PaRuSb (F-43m) was studied in r²SCAN, where its formation energy equals -0.65 eV per atom. Within r²SCAN, EuSeO3 (P21/m) is found to have a density of 6.23 g/cm³, a cohesive energy of 4.64 eV/atom and a states at Fermi level of 0.13 per eV per atom.